First-principles data

Y5Sc3As2P6 (space group R-3m, no. 166); DFT-LDA (remark: doubtful: it includes the strain energy of another functional's geometry); ΔE_mix vs. R-3m Y5Sc3As8 and R-3m Y5Sc3P8: 2.814 meV atom⁻¹